Formula  Space group  System  Theory  Remark  Result  lab value
In2AuAg3La2Mg2  C2  -  PBEsol  doubtful  density of states within about 0.2 eV of the Fermi level 0.612 states/eV per atom  -
L12 Pd3V  -  +2.25% uniaxial deformation along [111], cell otherwise fixed  WC  not the ground state  density of states within about 0.2 eV of the Fermi level 1.235 states/eV per atom; mean Fermi velocity 2.135 10⁵ m/s; spin polarisation near the Fermi level 87.12 %; largest spin moment on one atom 1.339 μB  -
La5Ga intermetallic  Cmmm  -  LDA (VWN)  -  density of states within about 0.2 eV of the Fermi level 1.334 states/eV per atom  -
L12 Pt3Mn  -  biaxial ε∥ = -1.6%, (110) plane  PBEsol  -  density of states within about 0.2 eV of the Fermi level 0.823 states/eV per atom; mean Fermi velocity 3.993 10⁵ m/s; spin polarisation near the Fermi level 32.50 %; largest spin moment on one atom 3.726 μB; energy relative to the unstrained cell 9.782 meV/atom; mean in-plane stress, positive in tension -6.801 GPa  unstrained Pt3Mn (Cu3Au type, Pm-3m): ordered moment = 3.64 μB (for Mn)
CaNi2Ga  P63/mmc  -  LDA  -  density of states within about 0.2 eV of the Fermi level 0.577 states/eV per atom  -
lanthanum gold silicide LaAuSi  P63mc  -  HSE06  -  density of states within about 0.2 eV of the Fermi level 0.336 states/eV per atom  -
NiSbSe  Pmn21  at the lattice parameters of CuSbSe  LDA  -  density of states within about 0.2 eV of the Fermi level 0.622 states/eV per atom  -
VTe2  P63mc  -  HSE06+D3(BJ)  -  density of states within about 0.2 eV of the Fermi level 0.386 states/eV per atom; spin polarisation near the Fermi level 42.76 %; largest spin moment on one atom 1.866 μB  -
C49 ZrSi2  -  -  r2SCAN+SOC  -  density of states within about 0.2 eV of the Fermi level 0.234 states/eV per atom  -
HfTi2Ag3  P4/mmm  on the lattice of HfTi2Zn3  HSE06  -  density of states within about 0.2 eV of the Fermi level 0.424 states/eV per atom; spin polarisation near the Fermi level -11.21 %; largest spin moment on one atom 1.006 μB  -
Sc4La  I4/m  -  PBEsol  -  density of states within about 0.2 eV of the Fermi level 1.704 states/eV per atom; shear modulus (Hill average) 21.71 GPa; Young's modulus (Hill average) 56.55 GPa; elastic constant C11 72.31 GPa; elastic constant C12 30.99 GPa; elastic constant C13 41.03 GPa  -
Hf2ZrRh intermetallic  P4/mmm  +1.6% axial strain in the [110] direction  PBEsol  -  density of states within about 0.2 eV of the Fermi level 0.906 states/eV per atom; mean Fermi velocity 3.547 10⁵ m/s; energy relative to the unstrained cell 2.031 meV/atom; uniaxial stress, positive in tension 2.118 GPa  -
WPd2  Immm  +3% biaxial strain in the (001) plane  HSEsol  -  density of states within about 0.2 eV of the Fermi level 0.426 states/eV per atom; mean Fermi velocity 6.736 10⁵ m/s; energy relative to the unstrained cell 42.64 meV/atom; mean in-plane stress, positive in tension 14.96 GPa  -
lanthanum yttrium silicide LaY2Si6  R-3m  -  sX-LDA  -  density of states within about 0.2 eV of the Fermi level 0.552 states/eV per atom  -
silver zinc lead telluride Ag2ZnPbTe4  I-42m  under 3 GPa  r2SCAN+SOC  -  density of states within about 0.2 eV of the Fermi level 0.213 states/eV per atom  -
BaPt3  R-3m  -4.5% uniaxial strain along [11-20]  PBEsol  -  density of states within about 0.2 eV of the Fermi level 0.564 states/eV per atom; mean Fermi velocity 5.259 10⁵ m/s; energy relative to the unstrained cell 36.62 meV/atom; uniaxial stress, positive in tension -10.85 GPa  -
BaZnGe  P63/mmc  +1.6% biaxial strain in the (0001) plane  HSEsol  -  density of states within about 0.2 eV of the Fermi level 0.092 states/eV per atom; energy relative to the unstrained cell 4.407 meV/atom; mean in-plane stress, positive in tension 1.668 GPa  -
Rb2Cs4PAs  P-6m2  -  PBEsol  -  density of states within about 0.2 eV of the Fermi level 0.329 states/eV per atom  -
hafnium tantalum niobium carbide HfTaNbC2  Imm2  -  r2SCAN+SOC  -  density of states within about 0.2 eV of the Fermi level 0.282 states/eV per atom  -
vanadium sulfide VS2  R3m  -3.6% axial strain in the [1-100] direction  r2SCAN+rVV10  -  density of states within about 0.2 eV of the Fermi level 0.180 states/eV per atom; mean Fermi velocity 1.634 10⁵ m/s; spin polarisation near the Fermi level -64.06 %; largest spin moment on one atom 0.936 μB; energy relative to the unstrained cell 12.18 meV/atom; uniaxial stress, positive in tension -6.141 GPa  -
IrZnIn2 intermetallic  P63/mmc  -  r2SCAN+SOC  -  density of states within about 0.2 eV of the Fermi level 0.223 states/eV per atom  -
TaMoGa intermetallic  I4mm  -  rSCAN  -  density of states within about 0.2 eV of the Fermi level 0.311 states/eV per atom; mean Fermi velocity 3.687 10⁵ m/s  -
Hf2TiAl intermetallic  P4/mmm  -  r2SCAN  -  density of states within about 0.2 eV of the Fermi level 0.882 states/eV per atom; mean Fermi velocity 2.224 10⁵ m/s; Drude plasma energy (mean over directions) 3.491 eV; Drude plasma energy (in the basal plane) 3.535 eV; Drude plasma energy (along c) 3.402 eV; resistivity times mean free path, ρλ (mean over directions) 13.35 10⁻¹⁶ Ω m²  -
La2Y2PSbBi2  P2/m  biaxial ε∥ = +2.4%, (100) plane  r2SCAN+SOC  -  density of states within about 0.2 eV of the Fermi level 0.147 states/eV per atom  -
Y3ZnAl2 intermetallic  P4/mmm  -  HSE06  -  density of states within about 0.2 eV of the Fermi level 0.370 states/eV per atom  -
ZrTa3Al2C2  P3m1  -  PBEsol  -  density of states within about 0.2 eV of the Fermi level 0.341 states/eV per atom; shear modulus (Hill average) 123.4 GPa; Young's modulus (Hill average) 303.1 GPa; elastic constant C11 339.6 GPa; elastic constant C12 106.4 GPa; elastic constant C13 116.7 GPa  -
BaInGa3  I-4m2  +1% biaxial strain in the (001) plane  rev-vdW-DF2  -  density of states within about 0.2 eV of the Fermi level 0.280 states/eV per atom; energy relative to the unstrained cell 0.951 meV/atom; mean in-plane stress, positive in tension 0.682 GPa  -
Zr3Pt2NiGa3 intermetallic  P-62m  -  PBEsol  -  density of states within about 0.2 eV of the Fermi level 0.274 states/eV per atom; shear modulus (Hill average) 76.49 GPa; Young's modulus (Hill average) 199.0 GPa; elastic constant C11 269.7 GPa; elastic constant C12 100.4 GPa; elastic constant C13 137.5 GPa  -
FeB-type MnB  Pnma  +2% biaxial strain in the (100) plane, other dimensions held  r2SCAN+rVV10  -  density of states within about 0.2 eV of the Fermi level 0.229 states/eV per atom; spin polarisation near the Fermi level -24.28 %; largest spin moment on one atom 2.277 μB  -
Au2In2CuSb  R3m  -  HSE06  -  density of states within about 0.2 eV of the Fermi level 0.310 states/eV per atom  -
Lu2RuNi3 intermetallic  R-3m  biaxial ε∥ = -2.4%, (10-10) plane  r2SCAN  -  density of states within about 0.2 eV of the Fermi level 0.876 states/eV per atom; energy relative to the unstrained cell 12.84 meV/atom; mean in-plane stress, positive in tension -6.091 GPa  -
TiRhCo2  I4/mmm  at 4.5 GPa  PBEsol  -  density of states within about 0.2 eV of the Fermi level 1.155 states/eV per atom; mean Fermi velocity 2.310 10⁵ m/s  -